Computed values

Crystal; Space group; System; Method; Remark; Result
rs-MgO (16-f.u. supercell, 8 Mg replaced with Zn); -; one quasi-random cell, stress-free, space group P1, pseudocubic axes a ≤ b ≤ c; r2SCAN+rVV10; "not checked against measurements; includes local shifts around the defects"; "average a-axis polar displacement of magnesium atoms 0.000 Å; polar displacement parallel to b averaged over magnesium sites 0.000 Å; avg. Mg polar shift ∥ c 0.000 Å; ionic polarization calculated from formal charges 0.1 μC cm⁻²"
rutile (titanium dioxide); -; hydrogen interstitial complexed with a hydrogen interstitial (Hᵢ–Hᵢ), charge 0, spin 1, about C1 symmetry, nucleus: Ti with 6 O at 1.99 to 2.04 Å, 7.49 Å from the atom with the most spin; HSE06; -; "site spin magnetisation (Voronoi-cell integration) 0.711 electrons; integrated s spin density inside the atomic PAW sphere 0.006 electrons; integrated p spin density inside the atomic PAW sphere 0.006 electrons; d-orbital spin population in the atom's PAW sphere 0.691 electrons"
HfO₂/Si(001); -; "O vacancy with added F (charge +1; 0.5 Å into the amorphous HfO2 from the interface; nearest its centre are F at 0.0 Å, Si at 1.7 Å and O at 2.5 Å) in a stack"; PBEsol on HSE06 geometries; "atoms' shifts narrowly missed their lab check; one small model of the interface"; "defect-induced Si 2p BE shift in the initial-state approximation (one atom, 1.7 Å from the defect center) 0.15 eV; defect-induced O 1s BE shift in the initial-state approximation (one atom, 2.5 Å from the defect center) -0.16 eV; defect-induced Hf 4f BE shift in the initial-state approximation (one atom, 2.7 Å from the defect center) 0.03 eV; defect-induced O 1s BE shift in the initial-state approximation (one atom, 3.0 Å from the defect center) 0.31 eV; defect-induced Si 2p BE shift in the initial-state approximation (one atom, 3.1 Å from the defect center) 0.48 eV; defect-induced O 1s BE shift in the initial-state approximation (one atom, 3.2 Å from the defect center) 0.18 eV"
amorphous ternary oxide containing gallium and zinc in a mole ratio of 2 to 1; -; O atom (bonded to 1 Ga and 2 Zn at 1.82 to 1.94 Å), defect-free, quenched sample 3; LAK on r2SCAN geometries; "such values missed their lab check; a learned potential made the glass"; nuclear quadrupole coupling constant C_Q of ¹⁷O 3.82 MHz
isolated Zn adatom on the bare GaAs(110) surface; -; -; r2SCAN+rVV10; -; "nearest-neighbour distance to As at the saddle point for the most facile hop 2.71 Å; hTS of the easiest hop (zero at the clean surface's outermost atom) 0.72 Å; Bader charge at the saddle point of the lowest-barrier hop 0.12 e; magnitude of the Hirshfeld atomic spin population N↑ − N↓ of the adatom at the easiest hop's saddle point 0.00 μ_B"
H-covered Si(001)-2×1, strained by +3.0% in its plane; -; "reaction H* + H* → H2(g) (recombinative desorption; both atoms leave one Si atom) with both atoms from the first of two neighbouring top atoms that aren't dimerised (SiH-H and SiH-H), 2.51 nm² cell"; ωB97M-V//r2SCAN+rVV10; "r2SCAN+rVV10 missed its lab check on barriers; the saddle may be that of another motion"; "activation barrier, largest rise from a minimum to a saddle 2.07 eV; backward barrier, largest climb from a minimum to a saddle 0.03 eV"
hydroxylated m-ZrO₂(001) surface at a bridging OH coverage of 7.5 nm⁻²; -; band of the O-H stretch of hydrogen-bonded OH bonded to two Zr (one mode per cell) at the reacting site after the step O-H* + HfCl4 → O-HfCl3* + HCl, 1.1 nm² cell; r2SCAN+rVV10; "such values missed their lab check in r2SCAN+rVV10; the product may have lower forms"; "harm. freq. 3262 cm^-1; harmonic frequency of the deuterated isotopologue (D replacing H) 2376 cm^-1"
clean InP(110) surface; -; Mo atom (bonded to 2 O and 2 Cl, and to P of the surface) of intact adsorbed MoO2Cl2, coverage 0.68 per nm²; r2SCAN on r2SCAN+rVV10 geometries; less sure, as electrons probably drifted into a level that the hole pulls down; "Bader charge on Mo in the core-hole state, including the charge of the hole 1.89 e; adsorbate's uptake of Bader electrons in response to core ionisation (overstates the charge transfer) 0.83"
h-boron nitride; P6₃/mmc, no. 194; nitrogen-on-boron antisite defect (N_B), at the measured lattice, charge +2, atom: B with 3 N at 1.41 to 1.52 Å, 2.5 Å from the defect; HSE06 ΔSCF on r2SCAN geometries; such values missed their lab check, which had only other elements; ΔEB(B 1s) relative to the perfect crystal 2.76 eV
amorphous ternary oxide containing indium and gallium in a mole ratio of 1 to 1; -; "O atom (bonded to 2 In and 1 Ga; 3.45 Å from the defect) at an O vacancy (charge +2; the missing O was bonded to 3 Ga; nearest metals Ga at 2.2 Å, Ga at 2.2 Å, Ga at 2.8 Å, Ga at 2.9 Å and Ga at 3.5 Å)"; r²SCAN; "such values missed their lab check; a learned potential made the glass"; "nuclear quadrupole coupling constant C_Q of ¹⁷O 6.16 MHz; EFG tensor asymmetry 0.18"
α-Al2O3; R-3c; C on Al's site next to C on Al's site, charge -2, Ci symmetry; PBEsol at r2SCAN's lattice; -; C–C bond length at the defect 1.314 Å
Ti_Hf in the Mo(110)/m-HfO₂(010)/Mo(110) stack; -; 2.6 Å from the electrode's outer plane at interface 1, at a site bonded to 1 Mo + 5 O, 9.4×10¹³ per cm²; LAK; "one site in one model; only its sign was checked against measurements"; shift of the metal/oxide barrier for electrons (positive toward higher effective work function) 0.08 eV